Simulation summary

formula & space group & system & functional & remark & result \\
\hline
F⁻-mediated scission, with NH₄⁺ present, of the Ge-Ge σ bond in Ge(GeH₃)₃-GeH₃ in water (cluster model of germanium) & - & 3 additional explicit water molecules, 1 M preassociated etchant, direct pathway without adduct formation & ωB97M-V/C-PCM//B3LYP-D4 & this method missed its lab check & Gibbs energy of the reactant complex relative to the separated reactants (25 °C) 52.1 kJ/mol; Gibbs energy of the intermediate relative to the separated reactants (with the bond broken and a new group on the center, 25 °C) 148.3 kJ/mol; Gibbs energy of the second transition state relative to the separated reactants (H transfer, 25 °C) 176.1 kJ/mol; Gibbs energy of the product complex relative to the separated reactants (25 °C) 86.0 kJ/mol \\
SiH₃N(CH₃)₂* → N(CH₃)₂* + SiH₃* on silicon-terminated tetragonal WSi₂(112) with 4.8 preadsorbed CH₃/nm² & - & periodic surface cell of 1.24 square nanometres & r2SCAN+rVV10//rev-vdW-DF2 & the same calculation in rev-vdW-DF2 missed its lab check on clean surfaces' barriers; the layer rearranges into a higher form than its reference, and a lower one may exist & activation barrier from the adsorbed reactant 1.09 eV; energy of the transition state relative to the gas-phase reactant 0.75 eV \\
reaction SiH2Cl2* → SiH2Cl* + Cl* on Si-terminated MnP-type RhSi(011) (axes b < a < c) precovered with 4.4 CH2CHCH2 per nm² & - & periodic surface cell of 1.58 square nanometres & rev-vdW-DF2 & the barrier may be too high, as the path starts above the reactants' lowest state; the layer rearranges into a higher form than its reference, and a lower one may exist & Si-Cl distance in the transition state (breaking bond) 2.22 Å; magnitude of the transition state's imaginary frequency (rigid slab) 234 cm-1; net Bader charge on the adsorbate in the transition state -0.27 e; zero-point correction to the forward barrier -0.03 eV \\
process NH₂OH + GeH(OH)(SiH₃)₂ → GeH(OH)(ONH₂)(SiH₃) + SiH₄ in the aqueous phase & - & 1 M undissociated species in pure water, implicit solvent only & LC-ωPBE-D3(BJ)/SMD//B3LYP-D4 & checked against only a few measurements & Gibbs energy of reaction at 25 °C -16.0 kJ/mol \\
Ge(100)-(2×1) with coadsorbed SH and H (one pair per dimer, all SH along one edge of the dimer row) & - & band of the Ge-H stretch of GeH bonded to three Ge (one mode per cell) at the reacting site before the step S-H* + MoO2Cl2 → S-MoO2Cl* + HCl, slab model with a cell area of 1.3 nm² & r2SCAN+rVV10 & - & mean length of the stretching bonds 1.542 Å; Cartesian force constant between the bond's two atoms (along the bond) 15.1 eV/Å² \\
reaction MoO2(acac)2* + H* → MoO2(acac)* + Hacac* on Mo(321) & - & Hacac: acetylacetone (enol), acac: acetylacetonate & RPBE//rev-vdW-DF2 & a lower path, on which other bonds change too, may exist; the barrier may be far too high, as the path may not begin at the reactant's lowest pose; only an estimate, as no saddle converged & activation barrier from the separately adsorbed reactants 1.56 eV \\
ZnTe (F-43m) with In on 1.56% of the Zn sites (2.8×10²⁰ cm⁻³) & - & periodic array of neutral dopants, at the undoped r2SCAN+rVV10 lattice, no spin-orbit coupling & LAK on r2SCAN geometries & not checked against measurements & calculated mean energy of the majority-spin In s level in the gap (above the valence band edge) 1.79 eV; calculated bottom of the majority-spin In s level in the gap (above the valence band edge) 1.58 eV; calculated top of the majority-spin In s level in the gap (above the valence band edge) 1.85 eV; filling of the majority-spin In s level in the gap 100 %; share on In of the majority-spin In s level in the gap 32 % \\
decomposition of adsorbed SiH₃Cl to adsorbed SiH₂Cl and adsorbed H on silicon-terminated C54 TiSi₂(111) with 5.9 preadsorbed iodine atoms per square nanometer & - & periodic surface cell of 1.36 square nanometres & optB88-vdW//rev-vdW-DF2 & the same calculation in rev-vdW-DF2 missed its lab check on clean surfaces' barriers; the layer has a lower arrangement that the search missed; the saddle has no imaginary mode on a rigid slab; the surface itself rearranges; the layer rearranges into a higher form than its reference, and a lower one may exist; any barrier to entering the layer is left out & energy of the transition state relative to the gas-phase reactant 0.24 eV \\
the gas-phase ligand exchange AlHF2 + AlH3 → AlH2F + AlH2F & - & - & collision-limit rate theory on r2SCAN-D4//ωB97X-D3(BJ) & not checked against measurements; no saddle was found, and the real rate may be far lower; the pair may be trapped as a complex & log10 of an upper bound on the rate constant in cm³ molecule⁻¹ s⁻¹ (100 °C, high-pressure limit) -9.4; log10 of an upper bound on the rate constant in cm³ molecule⁻¹ s⁻¹ (200 °C, high-pressure limit) -9.4; log10 of an upper bound on the rate constant in cm³ molecule⁻¹ s⁻¹ (300 °C, high-pressure limit) -9.4; log10 of an upper bound on the rate constant in cm³ molecule⁻¹ s⁻¹ (400 °C, high-pressure limit) -9.3 \\
Si2N2O & Cmc21 & Al on Si's site next to P on Si's site, charge 0, atom: Al with 1 O at 1.77 Å and 3 N at 1.81 to 1.82 Å, part of the defect & PBEsol ΔSCF on r2SCAN geometries & such values missed their lab check, which had only other elements & core-level Al 2p binding-energy shift (relative to Al on Si's site at charge -1) 0.99 eV \\
bare monoclinic HfO2(-111) & - & C atom (bonded to 2 H and 2 C) of intact adsorbed EtCOOH, coverage 0.76 per nm² & r2SCAN on r2SCAN+rVV10 geometries & at best metastable, as a reacted form is lower; a bond of the surface opens & Bader charge of C (ground state) 0.11 e; Bader charge of C (with the core hole, counting its charge) -1.05 e; adsorbate's gain of Bader electrons with the core hole (which overstates the charge transfer) 0.21 \\
2H-AlN & - & (Hf_{Al}–Si_{Al}) defect complex, charge -1, spin 1/2, about Cs symmetry, nucleus: Al with 4 N at 1.88 to 1.90 Å, 5.29 Å from the atom with the most spin, mean of 2 alike & PBEsol on HSE06 geometries & the isotropic part lacks core polarization & isotropic ²⁷Al hyperfine coupling a 12.8 MHz; axial ²⁷Al hyperfine coupling b (A∥ = a + 2b) 0.69 MHz \\
α-cristobalite SiO₂(101) with a single-silanol density of 4.9 nm⁻² & - & band of the bend of OH bonded to Si (mixed with the motion of the slab's own bonds; the lower in wavenumber of 2 such; one mode per cell) at the reacting site after the step O-HfCl3* + N2H4 → O-HfCl2(NHNH2)* + HCl (earlier: HfCl4 binds at O-H and loses Cl as HCl), slab model with a cell area of 1.6 nm² & GGA-PBEsol & such values missed their lab check in r2SCAN+rVV10; another conformer than in r2SCAN+rVV10; the product may have lower forms; less sure, as it couples to atoms that were held & harmonic wavenumber 865 cm-1 \\
Ti₂CN & #141 & boron trapped by the titanium vacancy, B adjacent to 1 N and 2 C & r²SCAN & rough, from a coarse k-mesh & relaxation volume -1.0 Å³ \\
the reaction Rh(EtCp)(CO)2* → Rh(CO)2* + (EtCp)* on Rh(111) precovered with 1.3 (EtCp) per nm² & - & 1.57 nm² cell & optB88-vdW//rev-vdW-DF2 & the same calculation in rev-vdW-DF2 missed its lab check on clean surfaces' barriers; only an estimate, as no saddle converged; the clean surface's value is doubtful & energy of the transition state less that on the clean surface, both relative to the gas 0.63 eV \\
A-La₂O₃ & - & (Sr_{La}–V_{O}) defect complex, charge +1, on the O site with 4 La at 2.37 to 2.45 Å, atom: O with 6 La at 2.51 to 2.83 Å, 5.0 Å from the defect & PBEsol ΔSCF on r2SCAN geometries & such values missed their lab check & core-level O 1s binding-energy shift (relative to the same site in the perfect crystal) 0.24 eV; core-level O 1s binding-energy shift (relative to the mean over O's sites in the perfect crystal) -0.01 eV \\
Si(111), with one F on each top Si atom, after adsorbing 3.5 F per nm² & - & removal of one surface atom as SiF4(g), 1.15 nm² cell & r2SCAN+rVV10 & not checked against measurements; a rebuilt layer, which a real surface needn't reach; an upper bound & removal energy (at the easiest site found, with any ligands taken from the surface) 2.19 eV \\
gaseous Y(vinyl)3 & - & name: trivinylyttrium & ωB97M-V//ωB97X-D3(BJ) & - & change in the cation's energy on relaxing from the neutral's geometry (the cation is rearranged) -3.83 eV \\
the aqueous cleavage of the Si-Ge bond of Si(GeH3)3-GeH3 (a cluster model of SiGe) by F⁻ with NH4⁺ & - & 3 further explicit waters, etchant at 1 mol/L, its parts already together, associative path & r2SCAN-D4/SMD//B3LYP-D4 & this method missed its lab check; ωB97M-V's barriers for Ge and SiGe are far above those from measured etch rates & Gibbs energy barrier at 25 °C (largest rise from the reactants or any minimum reached first) 115.2 kJ/mol; log10 of the Eyring rate per bond in s⁻¹ (25 °C, 1 mol/L of preassociated etchant) -7.4 \\
zinc-blende ZnSe & - & B_{Se} center, defect charge -1, spin moment 2 μB, concentration 1·10²⁰ cm⁻³, neglecting scattering by free electrons and holes & r2SCAN + T-matrix and Boltzmann transport & this method missed its lab check on dopants that give free carriers; leaves out scattering by the defect's spin or reorientation & mean phonon-defect scattering rate from the mass change alone (0.5 THz) 0.018 ns⁻¹; mean phonon-defect scattering rate from the mass change alone (1 THz) 0.31 ns⁻¹; mean phonon-defect scattering rate from the mass change alone (1.5 THz) 1.8 ns⁻¹; mean phonon-defect scattering rate from the mass change alone (2 THz) 8.0 ns⁻¹; mean phonon-defect scattering rate from the mass change alone (3 THz) 27 ns⁻¹ \\
4H-SiC & - & (B_{C}–V_{C}) defect complex, C(k) and C(k) sites, total magnetization 1 μ_B (q = 0) and 0 μ_B (q = -1) & HSE & such values missed their lab check & relaxation energy (charge 0, from the geometry of charge -1) 0.68 eV; Huang Rhys factor (charge 0, from the geometry of charge -1) 17; effective phonon energy (charge 0, along the 0/-1 configuration coordinate) 37 meV; relaxation energy (charge -1, from the geometry of charge 0) 0.69 eV; Huang Rhys factor (charge -1, from the geometry of charge 0) 15; effective phonon energy (charge -1, along the 0/-1 configuration coordinate) 41 meV \\
gas-phase protolysis Mo(CH2CHCH2)Cp(CO)2 + (CH3)3CNH2 → Mo((CH3)3CNH)Cp(CO)2 + CH3CHCH2 & - & - & ωB97M-V//ωB97X-D3(BJ) & this method missed its lab check on transition metals' reaction enthalpies & reaction enthalpy at 298 K 45.3 kJ/mol; Gibbs energy of reaction at 100 °C and 1 bar 40.0 kJ/mol; Gibbs energy of reaction at 200 °C and 1 bar 39.2 kJ/mol; Gibbs energy of reaction at 300 °C and 1 bar 38.7 kJ/mol; Gibbs energy of reaction at 400 °C and 1 bar 38.2 kJ/mol \\
gas-phase silylation MoO2(acac)2 + SiHCl3 → MoO2(SiCl3)(acac) + Hacac & - & Hacac: acetylacetone (enol), acac: acetylacetonate & ωB97X-D3(BJ) & - & activation entropy at 298 K and 1 bar (from separated reactants, singlet path) -174.7 J/(mol K); zero-point contribution to the activation enthalpy (from separated reactants, singlet path) -5.3 kJ/mol \\
a bilayer of SnSSe (S-Sn-Se from the bottom) on ZrS2 sliding from AbC AbC to AbC BcA stacking & - & sites lettered from the bottom, anions in capitals, strained to a common lattice & r2SCAN+rVV10 & not checked against measurements & interlayer binding energy (in AbC AbC stacking) 16.28 meV/Å²; sliding barrier (out of AbC AbC stacking) 22.06 meV per unit cell; sliding barrier per area (out of AbC AbC stacking) 1.855 meV/Å²; sliding barrier (out of AbC BcA stacking) 7.96 meV per unit cell; peak interlayer shear stress (out of AbC AbC stacking) 386 MPa \\
amorphous In-Ga oxide (In:Ga = 1:5) & - & Ga atom (bonded to 5 O; 2.70 Å from the defect) at interstitial H (charge +1; as a hydroxyl; nearest metals Ga at 2.3 Å, Ga at 2.5 Å, Ga at 2.5 Å, Ga at 2.7 Å and Ga at 3.2 Å) & HSE06 on r2SCAN geometries & such values missed their lab check; a learned potential made the glass & quadrupole coupling C_Q of ⁷¹Ga -14.6 MHz \\
C & #227 & (Mg_{C}–N_{C}) defect complex, charge 0, spin 1/2, about Cs symmetry, nucleus: C with 3 C at 1.48 to 1.49 Å and 1 Mg at 1.84 Å, 3.0 Å from the atom with the most spin, mean of 2 alike & HSE & - & isotropic ¹³C hyperfine coupling a 15.3 MHz; axial ¹³C hyperfine coupling b (A∥ = a + 2b) 9.86 MHz; net spin on the atom (in its Voronoi cell) 0.077 electrons; net s spin on the atom (in its PAW sphere) 0.004 electrons; net p spin on the atom (in its PAW sphere) 0.051 electrons \\
c-BN & - & Fe_{B} center, charge 0, spin 5/2, about Td symmetry, nucleus: B with 4 N at 1.53 to 1.58 Å, 2.61 Å from the atom with the most spin, mean of 12 alike & HSE & in a test radical the isotropic part was over 25% off the all-electron value & principal ¹¹B hyperfine value (smallest in size) 0.17 MHz; principal ¹¹B hyperfine value (middle in size) 0.56 MHz; principal ¹¹B hyperfine value (largest in size) 4.20 MHz; core-polarization part of the isotropic ¹¹B hyperfine coupling -0.02 MHz \\
F-43m AlP host with germanium incorporated at 3.12% of the phosphorus lattice positions (7.6×10²⁰ cm⁻³) & - & periodic doping, neutral charge state, lattice vectors held at pristine r2SCAN values, -43m symmetry at the dopant, SOC off & HSE06 on r2SCAN geometries & not checked against measurements; another form is close in energy, and other methods may prefer it; its carriers are neither clearly free nor bound; the valence band edge is ill-defined & calculated mean energy of the second-lowest minority-spin Ge p level in the gap (above the valence band edge) 0.45 eV; calculated bottom of the second-lowest minority-spin Ge p level in the gap (above the valence band edge) 0.45 eV; calculated top of the second-lowest minority-spin Ge p level in the gap (above the valence band edge) 0.45 eV; filling of the second-lowest minority-spin Ge p level in the gap 50 %; share on Ge of the second-lowest minority-spin Ge p level in the gap 30 % \\
amorphous Ga-Zn oxide (Ga:Zn = 1:1) & - & O atom (bonded to 1 Ga and 2 Zn; 3.72 Å from the defect) at interstitial H (charge -1; as H on metal; nearest metals Ga at 1.5 Å, Zn at 2.1 Å, Ga at 2.7 Å, Zn at 2.9 Å and Ga at 3.1 Å) & r²SCAN & such values missed their lab check; a learned potential made the glass; usually not the lowest form at this charge & quadrupole coupling C_Q of ¹⁷O 5.02 MHz; field-gradient asymmetry η 0.09 \\
Zn/Hf co-substituted wurtzite AlN with cation-site fractions of 8.33% Zn and 8.33% Hf & - & (0001) epitaxial film, biaxial strain of -3%, alloy modelled by one Al₄₀Zn₄Hf₄N₄₈ SQS, spatially uniform P reversal passing through hexagonal BN-like layers & HSE06 on r2SCAN+rVV10 geometries & not checked against measurements & switching barrier 587.0 meV per formula unit \\
amorphous In₃GaZn₂O₈ capped with amorphous Al₂O₃ & - & O vacancy (charge +2; 3.3 Å into the amorphous Al2O3 from the interface; nearest its centre are Al at 2.1 Å, Al at 2.2 Å and O at 2.4 Å) in a stack & PBEsol on HSE06 geometries & atoms' shifts narrowly missed their lab check; one small model of the interface; includes a wider rearrangement of the stack & initial-state Al 2p binding-energy shift caused by the defect (one atom 3.0 Å from the defect's centre) 0.66 eV; initial-state O 1s binding-energy shift caused by the defect (one atom 3.2 Å from the defect's centre) 0.76 eV; initial-state O 1s binding-energy shift caused by the defect (one atom 3.5 Å from the defect's centre) -0.13 eV; initial-state Al 2p binding-energy shift caused by the defect (one atom 3.6 Å from the defect's centre) 0.30 eV \\
lithium and hafnium co-doped AlN, hexagonal BN-like polymorph with planarity enforced, 4.17% and 8.33% of cation sites respectively & - & fully relaxed, single Al₄₂Hf₄Li₂N₄₈ SQS & HSE06 on r2SCAN+rVV10 geometries & not checked against measurements & highest filled level relative to the wurtzite phase's (aligned at the anions) 0.50 eV; lowest empty level relative to the wurtzite phase's (aligned at the anions) -0.26 eV \\